formula & space group & functional & remark & net moment [μB/atom] \\
\hline
monoclinic RbMg6(BF4)F12 & C2/m & r2SCAN meta-GGA & - & 0.00 \\
tetragonal PbCd7Be8Te16 & P-4 & r2SCAN+rVV10 & - & 0.00 \\
cubic Hg4Ir4O13 & F-43m & r2SCAN meta-GGA & - & 0.00 \\
NbW2Se2S3Cl & Pm & r2SCAN+rVV10 & - & 0.00 \\
orthorhombic BaCaMgTe3 & Cmcm & r2SCAN+rVV10 & - & 0.00 \\
TlIn7Te8Se4 & P1 & r2SCAN+rVV10 & - & 0.00 \\
orthorhombic Ni2RuRe3O11F & Pmma & r2SCAN meta-GGA & - & 0.11 \\
Tl3Mg2Nb3O14 & R-3m & r2SCAN meta-GGA & - & 0.00 \\
orthorhombic RuGaAl & Fdd2 & HSE06 hybrid DFT & - & 0.00 \\
monoclinic SrBON & P2_1/c & HSE06 hybrid DFT & - & 0.00 \\
orthorhombic lithium gallium sulfide & - & r2SCAN meta-GGA & - & 0.00 \\
monoclinic Ti5Sn17O38(AsO6)(AsO4) & C2 & r2SCANh & - & 0.00 \\
rhombohedral IrAg12Au7Zn8 & R3m & r2SCAN meta-GGA & - & 0.00 \\
tetragonal ordered Mg0.25Hg0.5Zn0.25Se & I-42m & r2SCAN+rVV10 & - & 0.00 \\
WCrSn & P4/nmm & r2SCAN meta-GGA & - & 0.00 \\
tetragonal Cs4AuI3 & P4/mmm & r2SCAN+rVV10 & - & 0.00 \\
orthorhombic Lu6Hf3N10 & Cmc2_1 & r2SCAN meta-GGA & - & 0.00 \\
orthorhombic barium orthotitanate & Pnma & r2SCAN meta-GGA & - & 0.00 \\
Hg3As2Se6 & I-43m & r2SCAN+rVV10 & - & 0.00 \\
orthorhombic Pt2AgP & Cmcm & r2SCAN meta-GGA & - & 0.00 \\
cubic CaTa3Ru4 & Im-3m & r2SCAN meta-GGA & - & 0.00 \\
monoclinic Ba2VSe4 & P2_1/m & r2SCAN+rVV10 & the magnetic order is undecided & 0.00 \\
hexagonal KCdP & P6_3/mmc & r2SCAN meta-GGA & - & 0.00 \\
MgTi7V7O24(SO4) & P1 & r2SCAN+U & the magnetic order is undecided & 0.34 \\